Calculated properties

| Compound | Symmetry | Case | Functional | Remark | Result |
|---|---|---|---|---|---|
| SnTeS4 | Pmn21 | sheet, 2 layers | r2SCAN+D3(BJ) | doubtful | electron band mass 0.44 m0 |
| TiRuIrAl | F-43m, no. 216 | (110)-oriented surface, 6.4 Å film | DFT-HSE06 | doubtful: it includes the strain energy of another functional's geometry | surface energy 3.07 J/m² |
| ordered In$_{0.6}$Al$_{0.4}$P$_{0.6}$Sb$_{0.4}$ | R3m, no. 160 | - | PET-OMat-S+D3(BJ) (machine-learned potential) | without LO-TO splitting | highest-frequency Γ mode without LO–TO splitting 430 1/cm |
| Ba$_{2}$PdGe | R3m, no. 160 | - | DFT-PBEsol | - | V/N 37.5 Å^3/atom |
| Pb$_{2}$CdSnSe$_{4}$ | R3m, no. 160 | (11-20)-oriented surface, 4.2 Å film | SG4 | - | calculated E$_{g}$^dir 1.527 eV |
| ScSnO2 | R-3m | - | MS1 | doubtful: it includes the strain energy of another functional's geometry | ΔE$_{f}$ -2.57 eV/atom |
| CoCr$_{2}$Se$_{4}$ | C2/m, no. 12 | - | SOGGA | - | density of states within about 0.2 eV of the Fermi energy 0.501 states/eV per atom; spin polarisation near the Fermi level 30.80 %; maximum atom-resolved spin moment 2.863 μ_B |
| Li$_{2}$NiIn | F-43m, no. 216 | (110)-oriented surface, 10.8 Å film | r2SCAN+rVV10 | - | calculated E$_{gap}$ 0.00 eV |
| LaIn$_{6}$ | P4/nbm, no. 125 | (100)-oriented surface, 9.8 Å film | MACE-MPA-0 (machine-learned potential) | - | surface energy 0.54 J/m² |
| Au$_{3}$In$_{2}$Bi$_{2}$ | C2/m, no. 12 | (001)-oriented surface, 11.5 Å film | SG4 | - | density of states within about 0.2 eV of the Fermi energy 0.359 states/eV per atom |
| K$_{3}$CrO$_{8}$ | I-42m, no. 121 | neutral O self-interstitial, 24-atom cell | DFT-PBEsol | - | net spin magnetisation per cell 2 μ_B; maximum atom-resolved spin moment 0.979 μ_B |
| Cs$_{2}$MnBr$_{6}$ | Fm-3m, no. 225 | - | DFT-r2SCAN | - | V/N 34.5 Å^3/atom |
| CrVP$_{2}$O$_{8}$F$_{2}$ | P-1, no. 2 | neutral F monovacancy, 28-atom cell | DFT-r2SCAN | - | calculated gap between the highest occupied and lowest unoccupied levels 0.219 eV |
| Ru2CoNi2Al3 | R3m | (11-20) surface, 4.1 Å film | BLYP | - | work function Φ 4.12 eV |
| Pd$_{2}$AuAgSn$_{4}$ | P2/m, no. 10 | neutral Au on the Pd site (next to 2 Au and 6 Sn), 32-atom cell | DFT-r2SCAN | - | mean radial displacement of the defect's first coordination shell (positive outward) 0.057 Å; displacement d$_{max}$ of the most displaced host atom 0.097 Å |
| NbVSb$_{4}$ | Cm, no. 8 | (010)-oriented surface, 3.6 Å film | DFT-r2SCAN | - | net spin moment 0.22 Bohr magnetons per atom |